Simulation summary

Pd2CuSn (space group Pmmm), Au substituting for Pd (site 3 of 5), 12.5% Au by r2SCAN+SOC -> density of states N(E) averaged over approximately E_F ± 0.4 eV 0.437 states/eV per atom
C15 TiCo2 (space group Fd-3m), Cu substituting for Ti, 1 in 8 by r2SCAN+SOC -> density of states N(E) averaged over approximately E_F ± 0.4 eV 1.318 states/eV per atom
SnGe13C2 (space group Cm), neutral Ge vacancy (site 10 of 13), 48-atom cell by HISS -> density of states N(E) averaged over approximately E_F ± 0.4 eV 0.103 states/eV per atom
cesium palladium telluride (CsPdTe) (space group C2/m, #12), neutral Cs vacancy (V_Cs), 36-atom supercell by AM05 -> density of states N(E) averaged over approximately E_F ± 0.4 eV 0.524 states/eV per atom
CsCl-type CoSi (space group Pm-3m, #221), Pb substituting for Co (Pb_Co), on 1 of 16 sublattice sites by DFT (r2SCAN) -> density of states N(E) averaged over approximately E_F ± 0.4 eV 0.367 states/eV per atom, degree of spin polarisation around E_F -1.25 %, net spin magnetisation per cell 0.747 μB, maximum spin magnetic moment on a single atom 0.844 μB
Ni6Au2SnPb11 intermetallic (space group Pm, #6) by DFT (r2SCAN) -> density of states N(E) averaged over approximately E_F ± 0.4 eV 0.469 states/eV per atom, Ni3AuSn6–Ni3AuPb6 mixing energy (R-3m endmembers as reference) 1.563 meV/atom
titanium tungsten tantalum carbide (Ti2WTa2C5) (space group R3m, #160) by r2SCAN+rVV10+SOC -> density of states N(E) averaged over approximately E_F ± 0.4 eV 0.296 states/eV per atom
Ag3In4Sn intermetallic (space group P3m1, #156), neutral Sn on the Ag site (Sn_Ag) (site 1 of 3), 32-atom supercell by DFT (r2SCAN) -> density of states N(E) averaged over approximately E_F ± 0.4 eV 0.388 states/eV per atom